DFT results

K2MnF4 (I4/mmm), +1.5% uniaxial strain along [110], other dimensions held by PBEsol -> average nearest-neighbor distance 2.231 Å, shortest Mn–neighbor distance in the first coordination shell 2.091 Å, longest Mn bond length in the first coordination shell 2.104 Å